First-principles data

Calculations on the reaction Ti(N(CH3)2)2Cl2(g) + 2 Si3H8(g) → TiSi2(s) + 2 CH3NCH2(g) + 2 SiH3Cl(g) + 2 H2(g) + 2 SiH4(g) with CCSD(T) with measured sublimation enthalpies and rev-vdW-DF2's formation energy of the solid yield an enthalpy of reaction at 298 K of 1.37 eV. Calculations on Ag diffusion along the Σ3 (111)[1-10] symmetric tilt grain boundary in bcc Mo with DFT-r2SCAN (remark: this method missed its lab check) yield an activation energy for diffusion along [1-10] (including any defect formation energy) of 2.35 eV, an activation energy for diffusion along [11-2] (including any defect formation energy) of 2.35 eV, an activation energy in the easiest direction minus the bulk value of -1.61 eV and an activation energy in the easiest direction minus the bulk value, plus the segregation energy of -2.92 eV. With r2SCAN with a full core hole, we obtain for an O atom (neighbours Ga at 1.90 Å (which has 4 O), Zn at 1.96 Å (4 O), Zn at 2.02 Å (4 O), In at 2.42 Å (5 O)) in a-In–Ga–Zn–O with cation ratio In:Ga:Zn = 2:1:2 (defect-free, quenched sample 7, 1 eV broadening, energy scale calibrated to ZnO's measured peak) (remark: such values missed their lab check; a learned potential made the glass) a photon energy at which the O K-edge absorption cross section first reaches 0.25 Mb of 532.13 eV, a centroid energy of the O K-edge absorption spectrum between 528 and 548 eV of 538.56 eV, a photon energy of the 1st of 3 absorption maxima at the oxygen K edge of 534.3 eV, an E_peak (O K-edge XAS, 2nd of 3 peaks) of 537.8 eV and an O K-edge XAS peak energy E_peak (3rd of 3) of 545.0 eV. Calculations on an oxygen-on-arsenic substitution neighboring an arsenic vacancy in zinc-blende gallium arsenide (net spin 0 μB at charge +2 and 1 μB at charge +1, in a metastable form at charge +2) with DFT-HSE06 (remark: one charge is never the lowest (negative U); such values missed their lab check) yield an E_rel (q = +2, from the q = +1 geometry) of 0.54 eV and an E_rel (q = +1, from the q = +2 geometry) of 0.41 eV. With RPBE//rev-vdW-DF2, we obtain for the reaction CH3CH2I* → CH3CHI* + H* on Ru(0001) precovered with 4.9 I per nm² (1.02 nm² cell) an ETS − E(separately adsorbed products) of 0.55 eV. Calculations on the gas-phase dissociation TeMe(NiPr2)⁻ (in loosely held pieces) → TeMe + NiPr2⁻ with ωB97M-V//ωB97X-D3(BJ) (remark: not checked against measurements) yield a dissociation energy at 0 K of 1.31 eV. Calculations on substitutionally Si-doped Zn2SnO4 (P4122) (12.5% of Sn sites, 1.5×10²¹ cm⁻³) (periodic array of neutral dopants, at the undoped r2SCAN lattice, no spin-orbit coupling) with DFT-r2SCAN (remark: not checked against measurements) yield a dopant-induced VB edge shift (host-core reference) of 0.028 eV, a spectral weight retained by the valence band edge of 95 %, a Si share of the VB edge of 0.0 %, an EC(doped) − EC(undoped) with the host cores aligned of 0.027 eV, a Bloch spectral weight of the CB edge of 99 % and a projection of the CBM state onto Si of 1.3 %. With r2SCAN+rVV10, we obtain for the isolated Mg adatom on Zn(0001) at an A step (square microfacet) a closest Zn contact distance at the base of the step of 2.73 Å, an atoms-in-molecules (Bader) charge at the step foot of 1.24 e and an absolute Hirshfeld spin magnetic moment at the base of the step of 0.00 μ_B.